First-principles data

monoclinic GeN₂SSi in Cm, no. 8
functional: MACE-MPA-0 (machine-learned potential)
ΔHf: -0.5 eV atom⁻¹

orthorhombic B₂FeNi in Amm2, no. 38
functional: PET-OMat-S (machine-learned potential)
ΔHf: -0.3 eV atom⁻¹

triclinic ordered Hf₀.₅Zr₀.₅BrCl₃ in P1, no. 1
functional: PBE+D3(BJ)
ΔHf: -1.9 eV atom⁻¹

monoclinic ordered TiCl₁.₅I₀.₅Br in Pm, no. 6
functional: optB88-vdW
ΔHf: -1.8 eV atom⁻¹

cubic zinc phosphide in Ia3̄, no. 206
functional: PBEsol
ΔHf: -0.1 eV atom⁻¹
experiment: Zn3P2 (tetragonal, P42/nmc): formation enthalpy -39.5 kcal/mol, or -0.343 eV/atom (298 K, from red phosphorus)

monoclinic Ge₃Mg₂O₈ in C2/m, no. 12
functional: r2SCAN
ΔHf: -2.2 eV atom⁻¹

tetragonal Co₂FeNi in P4/mmm, no. 123
functional: PBEsol
ΔHf: 0.0 eV atom⁻¹

trigonal copper indium oxide in P3m1, no. 156
functional: PBEsol
ΔHf: -0.9 eV atom⁻¹